Computed values

Compound, System, Method, Remark, "Eth (thermochemical, 0 K) [eV]"
the gas-phase dissociative electron attachment e⁻ + Fe(CO)4(NMe3) → Fe(CO)3(NMe3)⁻ + CO, -, PBE0-D3(BJ)//ωB97X-D3(BJ), not checked against measurements; the double hybrid and the other functionals disagree, 0.36
the gas-phase dissociative ionization e⁻ + SeMe(OSiMe3) → SeMe⁺ + OSiMe3 + 2 e⁻, -, CCSD(T)//ωB97X-D3(BJ), not checked against measurements, 11.75
gas-phase dissociative ionization e⁻ + TiCl3(OEt) → TiCl3⁺ + OEt + 2 e⁻, -, CCSD(T)//ωB97X-D3(BJ), not checked against measurements; some of this molecule's thresholds have a large triples correction; a structure keeps a stray imaginary mode, 13.21
gas-phase dissociative ionization e⁻ + Y(NEtMe)2(OH) → Y(NEtMe)(OH) + NEtMe⁺ (rearranged) + 2 e⁻, -, PBE0-D3(BJ)//ωB97X-D3(BJ), not checked against measurements, 8.60
gas-phase dissociative electron attachment e⁻ + Cr(CO)5(CNMe) → Cr(CO)4(CNMe)⁻ + CO, CNMe: methyl isocyanide, PBE0-D3(BJ)//ωB97X-D3(BJ), not checked against measurements; the double hybrid and the other functionals disagree, 0.18
gas-phase dissociative electron attachment e⁻ + AsMe2(tBu) → AsMe2⁻ + tBu, -, ωB97M-V//ωB97X-D3(BJ), not checked against measurements, 1.79
gas-phase dissociative ionization e⁻ + SbCl2(NEtMe) → SbCl2 + NEtMe⁺ (rearranged) + 2 e⁻, -, B2GP-PLYP-D3(BJ)//ωB97X-D3(BJ), not checked against measurements, 7.60
gas-phase dissociative electron attachment e⁻ + CrCpF → CrCp⁻ + F, -, PBE0-D3(BJ)//ωB97X-D3(BJ), not checked against measurements, 4.63
the gas-phase ion-pair formation e⁻ + BMe2(dmae) → BMe2⁺ + dmae⁻ + e⁻, dmae: 2-dimethylaminoethoxo, r2SCAN-D4//ωB97X-D3(BJ), not checked against measurements, 9.95
gas-phase dissociative ionization e⁻ + Hf(NMe2)(OH) → Hf(OH) + NMe2⁺ (rearranged) + 2 e⁻, -, ωB97M-V//ωB97X-D3(BJ), not checked against measurements, 9.60
gas-phase dissociative electron attachment e⁻ + Ge(Me-amd)2 → Ge(Me-amd) + Me-amd⁻, "Me-amd: N,N'-dimethylacetamidinato", ωB97M-V//ωB97X-D3(BJ), not checked against measurements, 1.39
gas-phase ion-pair formation e⁻ + LaH(NMe2)2 → La(NMe2)2⁺ + H⁻ + e⁻, -, PBE0-D3(BJ)//ωB97X-D3(BJ), not checked against measurements, 6.81
gas-phase dissociative electron attachment e⁻ + Hf(OMe)3(OSiMe3) → Hf(OMe)3 + OSiMe3⁻, -, PBE0-D3(BJ)//ωB97X-D3(BJ), not checked against measurements, 3.04
the gas-phase ion-pair formation e⁻ + Ni(CO)2(NCMe) → Ni(CO)2⁻ + MeCN⁺ + e⁻, NCMe: acetonitrile, PBE0-D3(BJ)//ωB97X-D3(BJ), not checked against measurements; the double hybrid and the other functionals disagree, 12.17
gas-phase dissociative ionization e⁻ + BMe2(CH2Ph) → BMe2 + CH2Ph⁺ + 2 e⁻, -, B2GP-PLYP-D3(BJ)//ωB97X-D3(BJ), not checked against measurements, 10.97
gas-phase dissociative ionization e⁻ + TeH(NHtBu) → Te(NHtBu)⁺ + H + 2 e⁻, -, CCSD(T)//ωB97X-D3(BJ), not checked against measurements; a ground state's spin is unsure, 9.97
"e + Co(CO)₂(NO)(OH₂) → NO + Co(CO)₂(OH₂)+ + 2e (dissociative ionization, gas phase)", -, CCSD(T)//ωB97X-D3(BJ), not checked against measurements; a large triples correction, 8.25
gas-phase DEA channel TaF₄(NiPr₂) + e⁻ → TaF₃(NiPr₂)⁻ (rearranged) + F, -, ωB97M-V//ωB97X-D3(BJ), not checked against measurements, 4.89
gas-phase dissociative ionization e⁻ + RhCp(CO)(thf) → RhCp(thf) + CO⁺ + 2 e⁻, thf: tetrahydrofuran, B2GP-PLYP-D3(BJ)//ωB97X-D3(BJ), not checked against measurements, 16.57
gas-phase dissociative ionization e⁻ + TiCl3(hfac) → TiCl3⁺ + hfac + 2 e⁻, hfac: hexafluoroacetylacetonato, B2GP-PLYP-D3(BJ)//ωB97X-D3(BJ), not checked against measurements, 12.89
gas-phase dissociative electron attachment e⁻ + W(CO)5(SMe2) → W(CO)5⁻ + Me2S, -, PBE0-D3(BJ)//ωB97X-D3(BJ), not checked against measurements, -0.60
gas-phase dissociative electron attachment e⁻ + ScCl2(OiPr) → ScCl(OiPr) + Cl⁻, -, CCSD(T)//ωB97X-D3(BJ), not checked against measurements, 1.79
electron-impact ion-pair formation from gas-phase TiF₄(CO) giving TiF₃(CO)⁺ and F⁻, -, CCSD(T)//ωB97X-D3(BJ), not checked against measurements, 10.38
gas-phase dissociative electron attachment e⁻ + Hf(vinyl)(NMe2)3 → Hf(NMe2)3⁻ + C2H3, -, B2GP-PLYP-D3(BJ)//ωB97X-D3(BJ), not checked against measurements, 3.74